crystal; system; theory; remark; quadrupole coupling C_Q of ⁷¹Ga [MHz]
amorphous InGaZnO₄ cooled from the melt at 3 K/ps; "Ga atom (bonded to 4 O; 2.90 Å from the defect) at an O vacancy holding one H (charge -1; as H on metal; the missing O was bonded to 2 In, 1 Ga and 1 Zn; nearest metals Zn at 1.7 Å, Ga at 1.7 Å, In at 2.0 Å, In at 2.3 Å and Zn at 3.2 Å)"; HSE06 on r2SCAN geometries; "such values missed their lab check; a learned potential made the glass; it may ionize in a larger cell; metals trap two of the electrons, and in HSE06 such forms are almost never as stable as charge +1"; -19.3